First-principles data

crystal; space group; case; theory; remark; result; expt.
sphene (calcium titanosilicate); C2/c, no. 15; Li incorporated on the Ca sublattice, under the most favorable growth conditions for the defect; r²SCAN with HSE06 band edges; -; "formation energy with Fermi level at valence band top (charge +2) 0.27 eV; formation energy with Fermi level at valence band top (charge 0) 1.94 eV; formation energy with Fermi level at valence band top (charge -1) 3.08 eV"; -
Li5AlO4; Pbca; Cl on O's site, site 8c at 0.23 0.24 0.75, in the growth that favours it most; r²SCAN with HSE06 band edges; -; formation energy with Fermi level in mid gap 1.06 eV; -
(001) AgPdSc₂ surface; P4/mmm, no. 123; terminated by Sc over Pd; DFT (r2SCAN); -; work function 3.34 eV; -
(103) Ni₂BiSr₅O₁₀ surface; I4/mmm, no. 139; terminated by O over Sr; DFT (r2SCAN); -; work function 3.61 eV; -
(100) LaOS surface; Cmce, no. 64; terminated by a half layer of S over La, from the bulk band edges; hybrid DFT (HSE06); -; electron affinity 3.41 eV; -
(0001) AlInMgF₆ surface; P312, no. 149; terminated by a half layer of In over 3 F, from the bulk band edges; hybrid DFT (HSE06); -; electron affinity 1.63 eV; -
ZnO (zinc monoxide); F4̄3m, no. 216; -; DFT (r2SCAN); -; formation energy -1.63 eV/atom; ZnO (P63mc): formation enthalpy -348 kJ/mol (298 K)
Sr4Se3S; R-3m; interstitial H, in the growth that favours it most; r²SCAN+rVV10 with HSE06 band edges; -; "formation energy with Fermi level at valence band top (charge +1) 0.25 eV; formation energy with Fermi level at valence band top (charge 0) 2.52 eV; formation energy with Fermi level at valence band top (charge -1) 3.75 eV"; -
L12 GaFe₃; Pm3̄m, no. 221; tin dissolved at low concentration; DFT (r2SCAN); "it replaces Ga; with a chemical potential of -0.46 eV for the replaced atom"; heat of solution from its element 0.63 eV; -
Ir₃Fe; Pm3̄m, no. 221; tellurium dissolved at low concentration; DFT (r2SCAN); it replaces Ir; "heat of solution at saturation 1.84 eV; change of volume 7.5 Å³ per solute atom"; -
SnNa₂K₃P₃; Cmce, no. 64; Sn on the Na site, 8d site (0.24, 0, 0); r²SCAN+rVV10 with HSE06 band edges; -; "unpaired electrons (charge +3) 0.00; unpaired electrons (charge +2) 1; unpaired electrons (charge +1) 0.00; unpaired electrons (charge 0) 1"; -
(101̄1) Nb₄FeS₈ surface; P6₃/mmc, no. 194; terminated by a half layer of S over a half layer of Fe, a half layer of S, 2 S and 4 Nb; DFT (r2SCAN); -; work function 5.09 eV; -